First-principles data

With r²SCAN, we obtain for Pr₂CoScO₆ [P2₁/c] (remark: without LO-TO splitting) a highest-frequency Γ mode without LO–TO splitting of 712 cm^-1.
With r²SCAN, we obtain for Ba₂HfO₄ [I4/mmm] (remark: without LO-TO splitting) a highest-frequency Γ mode without LO–TO splitting of 544 cm^-1.
Calculations on NaScTe2 [I41/amd] with r²SCAN (remark: without LO-TO splitting) yield a highest-frequency Γ mode without LO–TO splitting of 207 cm^-1.
With HSE06, we obtain for mercury(I) sulfate [C2] (remark: without LO-TO splitting) a highest-frequency Γ mode without LO–TO splitting of 1196 cm^-1.